Crystal & Case & Method & Remark & Result \\
\hline
the reaction N2H4* → 2 NH2* on Mo(321) precovered with 1.2 C6H6 per nm² & 1.67 nm² cell & harmonic transition-state theory on RPBE//rev-vdW-DF2 & no saddle was found on the path & base-10 logarithm of the forward reaction rate constant in s⁻¹ at 200 °C 12.1; base-10 logarithm of the forward reaction rate constant in s⁻¹ at 300 °C 12.3; base-10 logarithm of the forward reaction rate constant in s⁻¹ at 400 °C 12.5; base-10 logarithm of the per-site reverse rate constant in s⁻¹ at 300 °C and unit coverages -19.6 \\
the reaction IrCp(CO)2* → IrCp(CO)* + CO* on Ir(111) precovered with 3.7 NH per nm² & 1.61 nm² cell & harmonic transition-state theory on r2SCAN+rVV10//rev-vdW-DF2 & the same calculation in rev-vdW-DF2 missed its lab check on clean surfaces' barriers; an adsorbate's ring lies on the surface, and has nearly left its metal; the layer has a lower arrangement that the search missed; the search may have missed a lower arrangement of the layer; may be too fast, as any rise to the separated fragments isn't counted & base-10 logarithm of the forward reaction rate constant in s⁻¹ at 200 °C 8.1; base-10 logarithm of the forward reaction rate constant in s⁻¹ at 300 °C 8.9; base-10 logarithm of the forward reaction rate constant in s⁻¹ at 400 °C 9.5 \\
HCHO* → HCO* + H* on Cp-precovered Ru(0001) (1.9 Cp/nm²) & 1.59 nm² cell & harmonic transition-state theory on rev-vdW-DF2 & this method missed its lab check on clean surfaces' barriers; may be too fast, as any rise to the separated fragments isn't counted; a reactant or product has no intact minimum & base-10 logarithm of the forward reaction rate constant in s⁻¹ at 200 °C 11.8; base-10 logarithm of the forward reaction rate constant in s⁻¹ at 300 °C 12.0; base-10 logarithm of the forward reaction rate constant in s⁻¹ at 400 °C 12.1 \\
reaction Rh(CH2CHCHCH2)(Cp)* → Rh(CH2CHCCH2)(Cp)* + H* on Rh(211) precovered with 7.3 CO per nm² & 1.78 nm² cell & harmonic transition-state theory on RPBE//rev-vdW-DF2 & may be too fast, as any rise to the separated fragments isn't counted & base-10 logarithm of the forward reaction rate constant in s⁻¹ at 200 °C 6.3; base-10 logarithm of the forward reaction rate constant in s⁻¹ at 300 °C 7.4; base-10 logarithm of the forward reaction rate constant in s⁻¹ at 400 °C 8.3; log10(reaction probability per collision from the gas) at 300 °C, site blocking by the layer ignored -11.2 \\